First-principles data

compound, system, functional, remark, "E_seg at the most favorable segregation site, relative to a substitutional site in bulk W (negative if bound) [eV]"
S-doped Σ5 (310)[001] symmetric tilt grain boundary of bcc W, areal solute density 1/0.79 nm⁻², r2SCAN, this method missed its lab check, -3.02
interfacial Re at coincident W(001)/TiN(001), "Γ = 1/0.80 atoms/nm², 8:9 interface supercell, twisted by 45°, TiN lattice strained -0.2% and -0.2%", PBEsol, "not checked against measurements; an idealized interface, with no sites tried inside the TiN", -0.44